{"formula": "gas-phase oxidative addition of CH3OH to Co(CH2CHCH2)(CO)2 to form CoH(CH2CHCH2)(CH3O)(CO)2", "xc": "PW6B95-D3(BJ)//ωB97X-D3(BJ)", "remark": "the same calculation in ωB97M-V missed its lab check on transition metals' reaction enthalpies; a species has a lower, rearranged form; the path may end in a higher isomer of the product", "ΔH_rxn at 298 K [kJ/mol]": 72.4}
{"formula": "the gas-phase protolysis MoH2Cl2 + H2 → MoH3Cl + HCl", "xc": "PW6B95-D3(BJ)//ωB97X-D3(BJ)", "remark": "the same calculation in ωB97M-V missed its lab check on transition metals' reaction enthalpies", "ΔH_rxn at 298 K [kJ/mol]": 144.4}
{"formula": "the gas-phase protolysis TiHCl3 + H2 → TiH2Cl2 + HCl", "xc": "CCSD(T)//ωB97X-D3(BJ)", "remark": "the same calculation in ωB97M-V missed its lab check on transition metals' reaction enthalpies", "ΔH_rxn at 298 K [kJ/mol]": 190.1}
{"formula": "the gas-phase oxidative addition Cu(acac) + NH3 → CuH(acac)(NH2)", "case": "acac: acetylacetonate", "xc": "PBE0-D3(BJ)//ωB97X-D3(BJ)", "remark": "the same calculation in ωB97M-V missed its lab check on transition metals' reaction enthalpies; a species has a lower, rearranged form; a species is a high-lying triplet, not what would really form", "ΔH_rxn at 298 K [kJ/mol]": 196.5}
{"formula": "metathesis reaction Si(CH3)(OCH3)3 + Al(CH3)3 → Si(CH3)2(OCH3)2 + Al(CH3O)(CH3)2 in the gas phase", "xc": "PBE0-D3(BJ)//ωB97X-D3(BJ)", "remark": "not checked against measurements", "ΔH_rxn at 298 K [kJ/mol]": -30.9}
{"formula": "gas-phase reaction of Sc(N(CH3)2)3 with HCOOH to form Sc(N(CH3)2)2(HCOO) and HN(CH3)2", "xc": "PW6B95-D3(BJ)//ωB97X-D3(BJ)", "remark": "the same calculation in ωB97M-V missed its lab check on transition metals' reaction enthalpies", "ΔH_rxn at 298 K [kJ/mol]": -161.8}
{"formula": "metathesis reaction RhF6 + AlI3 → RhF5I + AlFI2 in the gas phase", "xc": "PW6B95-D3(BJ)//ωB97X-D3(BJ)", "remark": "not checked against measurements; spin-contaminated; a ground state's spin is unsure", "ΔH_rxn at 298 K [kJ/mol]": -198.7}
{"formula": "protonolysis reaction In(CH3)3(g) + H2O2(g) → In(CH3)2(OOH)(g) + CH4(g)", "xc": "r²SCAN-D4//ωB97X-D3(BJ)", "ΔH_rxn at 298 K [kJ/mol]": -93.3}
{"formula": "protonolysis reaction Zr(NH2)F3(g) + NH3(g) → Zr(NH2)2F2(g) + HF(g)", "xc": "CCSD(T)//ωB97X-D3(BJ)", "remark": "the same calculation in ωB97M-V missed its lab check on transition metals' reaction enthalpies", "ΔH_rxn at 298 K [kJ/mol]": 108.1}
{"formula": "protonolysis reaction AlH(CH3)2(g) + HBr(g) → Al(CH3)2Br(g) + H2(g)", "xc": "r²SCAN-D4//ωB97X-D3(BJ)", "ΔH_rxn at 298 K [kJ/mol]": -166.2}
{"formula": "protonolysis reaction Ta(CH3O)2(NH2)3(g) + NH3(g) → Ta(CH3O)(NH2)4(g) + CH3OH(g)", "xc": "ωB97M-V//ωB97X-D3(BJ)", "remark": "this method missed its lab check on transition metals' reaction enthalpies", "ΔH_rxn at 298 K [kJ/mol]": 82.5, "ΔG_rxn (100 °C, 1 bar) [kJ/mol]": 75.0, "ΔG_rxn (200 °C, 1 bar) [kJ/mol]": 72.1, "ΔG_rxn (300 °C, 1 bar) [kJ/mol]": 69.0, "ΔG_rxn (400 °C, 1 bar) [kJ/mol]": 65.7}
{"formula": "abstraction reaction Nb(CH3)3Cl2 + SiCl3 → Nb(CH3)3Cl + SiCl4 in the gas phase", "xc": "ωB97M-V//ωB97X-D3(BJ)", "remark": "this method missed its lab check on transition metals' reaction enthalpies", "ΔH_rxn at 298 K [kJ/mol]": -99.8, "ΔG_rxn (100 °C, 1 bar) [kJ/mol]": -104.0, "ΔG_rxn (200 °C, 1 bar) [kJ/mol]": -105.7, "ΔG_rxn (300 °C, 1 bar) [kJ/mol]": -107.6, "ΔG_rxn (400 °C, 1 bar) [kJ/mol]": -109.7}